Calculated properties

Pd adsorbed on free-standing monolayer 1T-PtS2 | r2SCAN+rVV10 (remark: not checked against measurements) | binding energy of the free neutral atom to the sheet (positive if bound): 2.71 eV
an adatom of Si on free-standing monolayer InSe | HSE06 (remark: the same atoms are lower as another defect; not checked against measurements) | binding energy of the free neutral atom to the sheet (positive if bound): 1.33 eV
free-standing 2H-MoSe2 monolayer with an adsorbed Fe atom | HSE06 (remark: not checked against measurements) | binding energy of the free neutral atom to the sheet (positive if bound): 0.61 eV
Sn adsorbed on free-standing monolayer 1T-PtSe2 | r2SCAN+rVV10 (remark: depends on the cell's size; not checked against measurements) | binding energy of the free neutral atom to the sheet (positive if bound): 2.16 eV